According to HISS, O-deficient site (V_O) with added H close to the a-La2O3/a-SiO2 interface (1.8 Å into the amorphous La2O3 from interface 1) (remark: one site in one model; the defect moves or rebonds away from this site; a lower structure may be missing; the passivant doesn't stay bonded at the defect; includes a wider rearrangement of the stack; an unsure charge correction; not checked against measurements) has a ΔE_pass relative to H2 molecules, EF at mid-gap of a-La2O3 (negative = exothermic) of -0.97 eV.